Calculations on BaAgNiF6 (C2) with r²SCAN+U yield an E_above_hull of 63 meV per atom and a density of 4.64 g/cm³.

With r²SCAN, we obtain for the titanium copper germanide TiCuGe (Pnma, orthorhombic) a phonon energy at 50% accumulation of the 77 K electrical resistivity of 14 meV.